crystal & case & functional & remark & vertical ionization energy [eV] & adiabatic ionization energy [eV] & vertical electron affinity [eV] & adiabatic electron affinity [eV] & anion vertical detachment energy [eV] \\
\hline
gaseous ScCl3(SMe2) & name: trichloro(dimethyl sulfide)scandium & CCSD(T)//ωB97X-D3(BJ) & not checked against measurements & 10.82 & 9.71 & 0.02 & 0.65 & 1.25 \\